First-principles data

According to DFT-r2SCAN, nickel on the copper site (NiCu) in monoclinic Al3 Cu2 La3 (P2₁/m) (1 of 8 replaced) has a unit cell dimension a of 4.651 Å, a b lattice parameter of 15.17 Å, a lattice parameter c of 5.679 Å, an average distance from the impurity site to the 4 nearest atoms of 2.527 Å and a ΔV_atom/V_atom of -0.669 %.